Formula, Symmetry, System, Functional, Remark, Result, observed
Zr3CN, R3c, "+3% biaxial strain parallel to (0001), zero out-of-plane strain", PET-OMat-S (machine-learned potential), -, strain energy per atom 31.93 meV/atom; mean in-plane stress σ_∥ (positive = tensile) 10.88 GPa, -
SnSi3O8, C2, "(001) biaxial strain, ε = -1.2%", HSE06@PBE, -, calculated direct band gap 5.404 eV, -
rock-salt niobium(IV) carbide, -, "(001) biaxial strain, ε = -0.8%", SevenNet-0 (machine-learned potential), -, strain energy per atom 3.036 meV/atom; mean in-plane stress σ_∥ (positive = tensile) -5.456 GPa, -
LiBi8InTe14, P2/m, -3% uniaxial strain along [010], PBE+D3(BJ), -, strain energy per atom 4.622 meV/atom; stress along the uniaxial loading direction (positive for tension) -1.531 GPa, -
CuAuO2, R-3m, -, GGA-PBE, -, average volume per atom 15 Å³/atom, -
Al4P3As, Cm, -, r2SCAN+D3(BJ), -, formation enthalpy -0.7 eV/atom, -
K2CdZnAs2, P-6m2, -, r²SCAN, -, formation enthalpy -0.5 eV/atom, -
Ta3SbN4O4, Cm, -, GGA-PBE, doubtful, hole effective mass (harmonic mean over directions) 1.175 mₑ, -
Hf2Zr5CN6, Cm, -2.4% biaxial strain in the (001) plane, PET-OMat-S (machine-learned potential), -, strain energy per atom 20.15 meV/atom; mean in-plane stress σ_∥ (positive = tensile) -11.57 GPa, -
Ta4CN, P312, -, GGA-PBEsol, -, average volume per atom 13 Å³/atom, -
TiZrS3O, Amm2, constrained to the HfZrS3O lattice, r²SCAN, -, calculated electronic band gap 0.0 eV, -
ZrHf3Si4, Pmmm, -, PET-OMat-S (machine-learned potential), without LO-TO splitting, maximum zone-center phonon frequency (no LO-TO splitting) 338 cm^-1, -
RuNi5Cu2Al8, Cmmm, -, GGA-PBE, -, "near-Fermi-level density of states (DOS, window half-width ≈ 0.4 eV) 0.380 states/eV per atom", -
ZnSnN2, R3m, -, GGA-PBE, -, lowest ω_opt(Γ) (< 0 if imaginary) 86.40 cm^-1, -
HfNbCN, P4/mmm, "+1.5% biaxial strain in the (001) plane, other dimensions held", GGA-PBEsol, -, average nearest-neighbor distance 2.256 angstrom; distance from nitrogen to the closest atom in its first coordination shell 2.256 angstrom; first-shell N bond distance (max.) 2.262 angstrom, -
Ta2NbW2C5, R-3m, at 2.5 GPa, GGA-PBE, -, "near-Fermi-level density of states (DOS, window half-width ≈ 0.2 eV) 0.330 states/eV per atom", -
wurtzite gallium(III) nitride, P6_3mc, at 2.5 GPa, PBE0@PBE, -, calculated electronic band gap 3.7 eV, "GaN (wurtzite, P63mc) at ambient pressure: band gap 3.42 eV (300 K)"
Cu2TeSe, P-6m2, "-3% biaxial strain parallel to (0001), zero out-of-plane strain", revPBE, -, "near-Fermi-level density of states (DOS, window half-width ≈ 0.2 eV) 0.576 states/eV per atom; strain energy per atom 20.04 meV/atom; mean in-plane stress σ_∥ (positive = tensile) -5.808 GPa", -
HgSnSeTe, R3m, -, SevenNet-l3i5 (machine-learned potential), -, C44 5.21 GPa, -
Sn2CGe, P3m1, -, GGA-PBEsol, -, average volume per atom 22 Å³/atom, -
AgCuGa2O4, P-6m2, -, GGA-PBEsol, -, formation enthalpy -1.3 eV/atom, -
MoO2Br2, -, "sheet, +1% biaxial strain in its plane", GGA-PBE, -, ionisation energy 7.0 eV, -
titania, P6_422, -, GGA-PBEsol, -, average electron effective mass 1.15 mₑ, "TiO2 (anatase, I41/amd): electron mass 1 m_e (smallest effective mass, slightly oxygen-deficient)"
tetradymite-type Sb2SeTe2, R-3m, -, r2SCAN+rVV10, doubtful: it includes the strain energy of another functional's geometry, formation enthalpy -0.2 eV/atom, -
Sc4Al3N7, R-3m, -1.5% biaxial strain in the (0001) plane, PET-MAD-S 1.6 (machine-learned potential), -, average volume per atom 10 Å³/atom, -
aragonite calcium carbonate, -, -, GGA-PBEsol, -, average electron effective mass 1.03 mₑ, -
CdZnCl4, -, "atomically thin sheet, biaxially strained in plane by +1.2%", GGA-PBE, -, "strain energy per atom 1.086 meV/atom; average in-plane stress σ_2D (+ tensile, − compressive) 0.539 N/m", -
Si2Ge2C, Cm, -, GGA-PBE, -, formation enthalpy 0.3 eV/atom, -
HfNb2MoN4, P2/m, "(001) biaxial strain, ε = +3%", GGA-PBEsol, -, "near-Fermi-level density of states (DOS, window half-width ≈ 0.2 eV) 0.344 states/eV per atom; strain energy per atom 35.40 meV/atom; mean in-plane stress σ_∥ (positive = tensile) 16.73 GPa", -
IrCoAl2, P4/mmm, "+3.6% uniaxial strain along [001], other dimensions held", GGA-PBEsol, -, "near-Fermi-level density of states (DOS, window half-width ≈ 0.2 eV) 0.361 states/eV per atom; Fermi-surface average of v_F 3.814 10⁵ m/s; spin polarization near the Fermi level 34.91 %; highest spin moment of any atom 0.301 μ_B; strain energy per atom 16.06 meV/atom; stress along the uniaxial loading direction (positive for tension) 10.34 GPa", -
Mn2SeTe, R-3m, constrained to the Mn2STe lattice, GGA-PBEsol, -, average nearest-neighbor distance 2.560 angstrom; average of the 6 shortest interatomic distances from the Se site 2.493 angstrom, -
indium(III) antimonide-I, -, -, GGA-PBEsol, -, total energy with respect to the NaCl-type structure -84.00 meV/atom, -